Calculated properties

pyrite-type germanium dioxide by DFT (r2SCAN) => volumetric mass density 6.690 g/cm³, average nearest-neighbor distance ⟨d<sub>NN</sub>⟩ 1.921 Å, lattice parameter a 4.701 Å, ⟨d⟩ from the Ge site to its 6 NNs 1.921 Å; vs observed: GeO2 (rutile, P42/mnm): density = 6.28 g/cm³ (298 K)
GaCu<sub>2</sub>LuS<sub>4</sub> (I-4, #82) by hybrid DFT (HSE06) => volumetric mass density 4.968 g/cm³, average nearest-neighbor distance ⟨d<sub>NN</sub>⟩ 2.342 Å, lattice parameter a 5.454 Å, unit cell dimension c 11.24 Å, ⟨d⟩ from the Cu site to its 4 NNs 2.356 Å
Ga<sub>2</sub>In<sub>2</sub>NAs<sub>3</sub> (P3m1, #156) by DFT (r2SCAN) => volumetric mass density 5.586 g/cm³, average nearest-neighbor distance ⟨d<sub>NN</sub>⟩ 2.368 Å, lattice parameter a 3.973 Å, unit cell dimension c 13.22 Å, ⟨d⟩ from the N site to its 4 NNs 2.293 Å
LaScSbTe (R3m) by DFT (r2SCAN) => volumetric mass density 6.005 g/cm³, average nearest-neighbor distance ⟨d<sub>NN</sub>⟩ 3.027 Å, lattice parameter a 4.383 Å, unit cell dimension c 21.61 Å, ⟨d⟩ from the Sc site to its 6 NNs 2.990 Å
SnCdMg<sub>2</sub>Te<sub>4</sub> (P2/m, #10) by DFT (r2SCAN) => volumetric mass density 5.776 g/cm³, average nearest-neighbor distance ⟨d<sub>NN</sub>⟩ 3.003 Å, lattice parameter a 7.436 Å, unit-cell parameter b 4.315 Å, unit cell dimension c 7.497 Å, angle between the a and c axes of the conventional cell 109.2 degrees
FeNb<sub>11</sub> (Immm, #71) by DFT (r2SCAN) => volumetric mass density 8.613 g/cm³, average nearest-neighbor distance ⟨d<sub>NN</sub>⟩ 2.749 Å, lattice parameter a 4.676 Å, unit-cell parameter b 6.538 Å, unit cell dimension c 13.59 Å, ⟨d⟩ from the Fe site to its 8 NNs 2.766 Å
PbAg<sub>2</sub>Cl<sub>4</sub> (C2/m, #12) by DFT (r2SCAN) => volumetric mass density 4.854 g/cm³, average nearest-neighbor distance ⟨d<sub>NN</sub>⟩ 2.594 Å, lattice parameter a 11.88 Å, unit-cell parameter b 4.399 Å, unit cell dimension c 7.593 Å, angle between the a and c axes of the conventional cell 103.2 degrees
Y<sub>4</sub>Si<sub>3</sub>Ge (Cm, #8) by DFT (r2SCAN) => volumetric mass density 4.842 g/cm³, average nearest-neighbor distance ⟨d<sub>NN</sub>⟩ 2.737 Å, lattice parameter a 8.576 Å, unit-cell parameter b 7.736 Å, unit cell dimension c 5.716 Å, angle between the a and c axes of the conventional cell 112.0 degrees
CoIr<sub>3</sub> (Pm-3m, #221) by DFT (r2SCAN) (remark: doubtful: a missing or small moment may come from starting with too little spin, or none) => volumetric mass density 19.86 g/cm³, average nearest-neighbor distance ⟨d<sub>NN</sub>⟩ 2.659 Å, lattice parameter a 3.760 Å, ⟨d⟩ from the Co site to its 12 NNs 2.659 Å
Mg<sub>2</sub>TeSe (P4/mmm, #123), SL with (m, n) = (3, 3) by DFT (r2SCAN) => volumetric mass density 4.513 g/cm³, average nearest-neighbor distance ⟨d<sub>NN</sub>⟩ 2.741 Å, lattice parameter a 4.060 Å, unit cell dimension c 17.09 Å, average distance between Se and its 6 nearest neighbours 2.808 Å, average distance between Te and its 6 nearest neighbours 2.919 Å
Ca4SrO5 (I4/m) by DFT (r2SCAN) => volumetric mass density 3.761 g/cm³, average nearest-neighbor distance ⟨d<sub>NN</sub>⟩ 2.366 Å, lattice parameter a 7.699 Å, unit cell dimension c 4.886 Å, ⟨d⟩ from the Ca site to its 6 NNs 2.425 Å
Ga<sub>3</sub>Rh<sub>3</sub>W<sub>2</sub>VTi<sub>3</sub> (Imm2, #44) by DFT (r2SCAN) (remark: not the ground state) => volumetric mass density 10.13 g/cm³, average nearest-neighbor distance ⟨d<sub>NN</sub>⟩ 2.664 Å, lattice parameter a 4.387 Å, unit-cell parameter b 13.17 Å, unit cell dimension c 6.128 Å, average distance between V and its 8 nearest neighbours 2.684 Å
Pb<sub>4</sub>BeS<sub>5</sub> (Immm, #71) by DFT (r2SCAN) => volumetric mass density 6.932 g/cm³, average nearest-neighbor distance ⟨d<sub>NN</sub>⟩ 2.697 Å, lattice parameter a 3.849 Å, unit-cell parameter b 5.882 Å, unit cell dimension c 21.12 Å, ⟨d⟩ from the Be site to its 6 NNs 2.616 Å
Sc2HfSnC (P4/mmm) by DFT (PBEsol) => volumetric mass density 7.430 g/cm³, average nearest-neighbor distance ⟨d<sub>NN</sub>⟩ 2.418 Å, lattice parameter a 4.472 Å, unit cell dimension c 4.461 Å, ⟨d⟩ from the Sn site to its 12 NNs 3.159 Å
AgV (Pmma, #51) by DFT (PBEsol) => volumetric mass density 8.925 g/cm³, average nearest-neighbor distance ⟨d<sub>NN</sub>⟩ 2.619 Å, lattice parameter a 4.450 Å, unit-cell parameter b 2.619 Å, unit cell dimension c 5.070 Å, ⟨d⟩ from the Ag site to its 12 NNs 2.770 Å
Ca<sub>2</sub>AsH (P-3m1, #164) by hybrid DFT (HSE06) => volumetric mass density 2.518 g/cm³, average nearest-neighbor distance ⟨d<sub>NN</sub>⟩ 2.903 Å, lattice parameter a 4.137 Å, unit cell dimension c 6.944 Å, ⟨d⟩ from the As site to its 6 NNs 2.849 Å
Au<sub>4</sub>AgBa<sub>2</sub>As<sub>3</sub> (P-4m2, #115) by DFT (r2SCAN) => volumetric mass density 9.921 g/cm³, average nearest-neighbor distance ⟨d<sub>NN</sub>⟩ 2.817 Å, lattice parameter a 4.668 Å, unit cell dimension c 10.72 Å, mean first-shell distance at the As site 2.698 Å
CaLa2Ga3 (P4/mmm) by DFT (r2SCAN) => volumetric mass density 5.612 g/cm³, average nearest-neighbor distance ⟨d<sub>NN</sub>⟩ 3.208 Å, lattice parameter a 3.698 Å, unit cell dimension c 11.40 Å, ⟨d⟩ from the Ga site to its 8 NNs 3.234 Å
Sc6Pt4AlGa (C2/m) by DFT (r2SCAN) => volumetric mass density 8.439 g/cm³, average nearest-neighbor distance ⟨d<sub>NN</sub>⟩ 2.709 Å, lattice parameter a 5.627 Å, unit-cell parameter b 14.56 Å, unit cell dimension c 5.627 Å, angle between the a and c axes of the conventional cell 101.9 degrees
PdTiZr<sub>2</sub>Si<sub>4</sub> (Pm, #6) by DFT (PBEsol) => volumetric mass density 5.887 g/cm³, average nearest-neighbor distance ⟨d<sub>NN</sub>⟩ 2.525 Å, lattice parameter a 5.163 Å, unit-cell parameter b 3.761 Å, unit cell dimension c 6.531 Å, angle between the a and c axes of the conventional cell 92.90 degrees
Ir<sub>2</sub>SrBaGe<sub>6</sub> (Amm2, #38) by DFT (r2SCAN) => volumetric mass density 8.354 g/cm³, average nearest-neighbor distance ⟨d<sub>NN</sub>⟩ 2.629 Å, lattice parameter a 6.404 Å, unit-cell parameter b 6.384 Å, unit cell dimension c 10.16 Å, average distance between Ba and its 17 nearest neighbours 3.430 Å
Pd<sub>2</sub>ZrYSb<sub>2</sub> (P-3m1, #164) by DFT (PBEsol) => volumetric mass density 8.576 g/cm³, average nearest-neighbor distance ⟨d<sub>NN</sub>⟩ 2.788 Å, lattice parameter a 4.554 Å, unit cell dimension c 6.861 Å, ⟨d⟩ from the Y site to its 14 NNs 3.305 Å
CdGeBr<sub>6</sub> (R-3, #148) by DFT (r2SCAN) => volumetric mass density 4.868 g/cm³, average nearest-neighbor distance ⟨d<sub>NN</sub>⟩ 2.546 Å, lattice parameter a 6.604 Å, unit cell dimension c 18.00 Å, ⟨d⟩ from the Ge site to its 6 NNs 2.509 Å
Ti<sub>5</sub>Ta<sub>3</sub> (P4/mmm, #123) by DFT (r2SCAN) => volumetric mass density 9.306 g/cm³, average nearest-neighbor distance ⟨d<sub>NN</sub>⟩ 2.820 Å, lattice parameter a 3.400 Å, unit cell dimension c 12.07 Å, ⟨d⟩ from the Ti site to its 8 NNs 2.847 Å